DFT results

PBEsol gives a freestanding sheet of Ga8Te2Se5S a calculated smallest direct gap of 1.742 eV.